Simulation summary

With r²SCAN, we obtain for a dilute La impurity in ErCu4Al8 (I4/mmm, No. 139) (remark: it replaces Er) a heat of solution at saturation of 0.31 eV and a change of volume of 8.2 Å³ per solute atom.
Calculations on the TiP-type zirconium monoarsenide(10-11) surface (P6_3/mmc, No. 194) (As-terminated, with Zr and As beneath) with r²SCAN yield a work function of 4.1 eV.
Calculations on the ordered Sc0.25Ga0.75N(010) surface (Cm, No. 8) (ScGa3N4-terminated, with ScGa3N4 beneath, from the bulk band edges) with HSE yield an electron affinity of 2.3 eV.
With r2SCAN+rVV10 with HSE06 band edges, we obtain for a hydrogen vacancy (V_{H}) in C16H12N2O8 (P-1, No. 2) (Wyckoff site 2i, x = 0.24, y = 0.62, z = 0.99) a zero phonon line (hole capture at charge 0) of 2.10 eV, a relaxation energy (hole capture at charge 0) of 1.48 eV, a mean phonon energy (hole capture at charge 0) of 87 meV and a classical barrier to nonradiative capture (hole capture at charge 0) of 0.07 eV.
With r²SCAN, we obtain for the (001) surface of SrAl2SiO3N2 (P212121) (ending in O over SrAlO) a calculated gap at face of 3.14 eV.
Calculations on the iron–beryllium complex (Fe_{Ga}–Be_{i}) in GaN (gallium nitride) with HSE yield a binding energy (positive if they attract) (Fe_Ga(0) + Be_i(+2) → Fe_Ga–Be_i(+2)) of 0.19 eV, a binding energy (positive if they attract) (Fe_Ga(-1) + Be_i(+2) → Fe_Ga–Be_i(+1)) of 1.73 eV and a binding energy (positive if they attract) (Fe_Ga(-1) + Be_i(+2) + e⁻ → Fe_Ga–Be_i(0)) of 1.83 eV.
Calculations on a neutral gallium vacancy (V_{Ga}) in CaGa4O7 (C2/c, No. 15) (8f site at (0.12, 0.44, 0.74), Ga-rich conditions) with r²SCAN yield a unrelaxed formation energy of 10.73 eV and a change of net moment of 1 μB.
Calculations on the hafnium self-interstitial (Hf_{i}) in cubic hafnium pyrovanadate (Pa-3, No. 205) (at the defect's most favorable μ limit) with r2SCAN with HSE06 band edges (remark: further charges may be stable) yield a formation energy with Fermi level at valence band top (charge +4) of -7.67 eV, a formation energy with Fermi level at valence band top (charge +3) of -5.33 eV, a formation energy with Fermi level at valence band top (charge +2) of -2.62 eV and a formation energy with Fermi level at valence band top (charge +1) of 0.40 eV.